With SevenNet-0 (machine-learned potential), we obtain for AlInO3 in C2/m (remark: without LO-TO splitting) a highest phonon wavenumber at q = 0 (without LO–TO splitting) of 743 1/cm.
With PBEsol, we obtain for Si2GeC in P-4m2 (+1.6% uniaxial strain along [110]) a lattice parameter a of 3.442 Å, a cell parameter along the c axis of 5.103 Å, a mass density of 3.869 g/cm³, a mean nearest-neighbor separation of 2.069 Å, a shortest bond length from Ge to its first coordination sphere of 2.326 Å and a longest Ge–neighbour distance in the first coordination sphere of 2.326 Å.
Calculations on AlGa3In2P6 in Cm with PET-OMat-S (machine-learned potential) yield an arithmetic mean of the Voigt and Reuss shear moduli of 40.57 GPa, a Young's modulus (Voigt–Reuss–Hill average) of 102.0 GPa, an isotropic Poisson ratio (VRH) of 0.258, a Vickers hardness predicted by an empirical model of 6.126 GPa, an aggregate compressional wave velocity VP of 5.581 km s⁻¹ and a S-wave velocity of the polycrystalline material of 3.189 km s⁻¹.
Calculations on ordered Al0.25Ga0.75N in Imm2 with GFN1-xTB (tight binding) (remark: doubtful: it relaxed to a cell whose proportions differ from the given one's by over 8%) yield an atomic volume of 13.2 A^3/atom.
Calculations on Ni2PO5 in I4_1/amd with r²SCAN yield a largest atomic spin magnetic moment of 1.390 μ_B.
Calculations on Y3Si6N11 in P4bm with PBEsol (remark: doubtful) yield a me* of 1.93 m_e.
Calculations on InAlP2 in P-4m2 (+1% uniaxial strain along [001], other dimensions held) with PBEsol (remark: without LO-TO splitting) yield a highest phonon wavenumber at q = 0 (without LO–TO splitting) of 406 1/cm.
Calculations on ZrTe2 in P-3m1 (on the lattice of IrTe2) with rVV10 yield a mean nearest-neighbor separation of 2.830 Å and a mean distance d_avg of the 6 nearest atoms from the Zr site of 2.830 Å.